- tetragonal Rb₂BaFeO₄ (#82): r²SCAN+U shifted to the HSE06 gap static refractive index n(0) 1.86, ε∞ 3.47, n at 589 nm 1.94, long-wavelength Δn 0.190, Δn at 589 nm 0.241, Abbe's number 11
- monoclinic Ca₄NpN₄ (#12): r²SCAN shifted to the HSE06 gap static refractive index n(0) 2.97, ε∞ 8.84, n at 589 nm 2.17, long-wavelength Δn 0.775, Δn at 589 nm 1.028, direct absorption onset at α = 1 μm⁻¹ 1.19 eV